intermetallic V₄WIr₅ (#123) was studied in r²SCAN, where its mean atomic volume equals 13.9 A^3/atom.
La2NiPt4Sn3 (P-4m2) was studied in r²SCAN, where its calculated density equals 11.3 g cm⁻³.
intermetallic Y₃Ni₂Au (#123) was studied in r²SCAN, where its lightness (L*) equals 70, its CIELAB a* equals 2, its b* value equals 4 and its C* equals 5.
Within r²SCAN, intermetallic SrCa₂Ga₃ (#65) is found to have a maximum ρλ over the transport axes of 14.2 ×10⁻¹⁶ Ω m².
bismuth aluminum oxide (Bi₅Al₂O₁₂) (#12) was studied in r²SCAN, where its shear modulus μ equals 49.5 GPa, its Young's modulus of elasticity equals 132 GPa, its Poisson's ratio equals 0.33, its calculated density equals 8.57 g cm⁻³, its bulk modulus −V(∂P/∂V) equals 130 GPa and its Ranganathan–Ostoja-Starzewski anisotropy index equals 0.93.
Within r²SCAN, intermetallic Ti₃Ni₂Ir (#65) is found to have a nearest-neighbour Ti–Ni distance of 2.46 Å and a nearest-neighbour Ti–Ir distance of 2.60 Å.
Within HSE, Tl₄SiS₄ (#9) is found to have a calculated electronic band gap of 2.44 eV. Experiment gives Tl4SiS4 (phase not stated) a band gap of 2.2 eV.
intermetallic V₃PdPt₁₂ (#123) was studied in r²SCAN, where its logarithmic derivative of the magnetic moment with respect to volume equals 1.91 and its bulk modulus −V(∂P/∂V) equals 250 GPa.
Cs₃LaSb₂O₆ (#164) was studied in r²SCAN, where its mean Bader effective charge Q_B of Cs equals 0.82 e, its mean Bader effective charge Q_B of La equals 2.21 e, its mean Bader effective charge Q_B of Sb equals 1.70 e and its mean Bader effective charge Q_B of O equals -1.34 e.
Within r²SCAN+rVV10, ammonium heptafluoroprotactinate (#14) is found to have a N 2p electron count per atom (filled states) of 4.2, a centroid of the occupied N 2p PDOS (E_VBM = 0) of -5.25 eV, a H 1s electron count per atom (filled states) of 0.4, a centroid of the occupied H 1s PDOS (E_VBM = 0) of -5.33 eV, a Pa 6d electron count per atom (filled states) of 1.3 and a centroid of the occupied Pa 6d PDOS (E_VBM = 0) of -2.73 eV.
barium gallium silicide (BaGa₂Si₂) (#62) was studied in r²SCAN, where its Ba 5p electron count per atom (filled states) equals 5.9, its occupied Ba 5p band center relative to the Fermi level equals -14.20 eV, its Ga 4s electron count per atom (filled states) equals 1.1, its occupied Ga 4s band center relative to the Fermi level equals -7.22 eV, its Ga 4p electron count per atom (filled states) equals 2.3 and its occupied Ga 4p band center relative to the Fermi level equals -4.00 eV.
Rb2Te2 (Pbam) was studied in r²SCAN+rVV10, where its convex hull distance ΔE_hull equals 0.0 meV per atom, its cohesive energy equals 2.70 eV atom⁻¹, its calculated density equals 4.58 g cm⁻³ and its formation enthalpy with spin-orbit coupling equals -1.029 eV atom⁻¹.